Simulation summary

| formula | space group | case | method | remark | isotropic ¹⁰⁷Ag hf constant [MHz] | silver-107 anisotropic hyperfine interaction parameter b (with A∥ = a + 2b) [MHz] |
|---|---|---|---|---|---|---|
| rutile TiO2 | P4_2/mnm | Ti-site Ag, charge -2, spin 1/2, about C2h symmetry, nucleus: Ag with 6 O at 2.10 to 2.30 Å, part of the defect and with the most spin | r²SCAN on HSE06 geometries | transition-metal guests' couplings missed their lab check; the orbital term is left out, and may be large | 73.7 | -30.0 |